Calculated properties

Calculations on P21/c ZrO₂ with 3.12% of the cations replaced by Si and 3.12% by Ce (fully relaxed, single Zr₃₀SiCeO₆₄ SQS) with DFT (r2SCAN) (remark: not checked against measurements) yield a shortest axis of the pseudocubic unit cell of 5.185 Å, a pseudocubic lattice parameter bpc, with apc ≤ bpc ≤ cpc of 5.192 Å and a longest pseudocubic lattice parameter of 5.377 Å.
With r2SCAN+rVV10, we obtain for antipolar o-ZrO₂ (Pbca) doped with 6.25 cat.% Y and with H on 3.12% of the anion sites (fully relaxed, single Zr₃₀Y₂O₆₂H₂ SQS) (remark: not checked against measurements) a shortest axis of the pseudocubic unit cell of 5.045 Å, a pseudocubic lattice parameter bpc, with apc ≤ bpc ≤ cpc of 5.104 Å and a longest pseudocubic lattice parameter of 5.268 Å.
Calculations on monoclinic (P21/c) ZrO₂ with Se on 3.12% of the anion sites (supercell of Zr₃₂O₆₂Se₂, σij = 0 for all components) with DFT (LDA) (remark: not checked against measurements) yield a shortest axis of the pseudocubic unit cell of 5.109 Å, a pseudocubic lattice parameter bpc, with apc ≤ bpc ≤ cpc of 5.198 Å and a longest pseudocubic lattice parameter of 5.250 Å.
Calculations on Ga-substituted polar orthorhombic Hf₀.₅Zr₀.₅O₂ with Ga on 12.5% of cation sites and 3.12% of the O sites vacant to compensate it (epitaxially strained to the (111) plane of the polar phase at 0% biaxial strain, in its own lowest-energy orientation, single Hf₁₄Zr₁₄Ga₄O₆₂ SQS) with DFT-PBEsol (remark: not checked against measurements) yield a shortest axis of the pseudocubic unit cell of 5.010 Å, a pseudocubic lattice parameter bpc, with apc ≤ bpc ≤ cpc of 5.069 Å and a longest pseudocubic lattice parameter of 5.240 Å.